When Ni6Pt5Mn (space group P4/mmm) is calculated with PET-OMat-S (machine-learned potential), the volume is 13.1 Å³ per atom.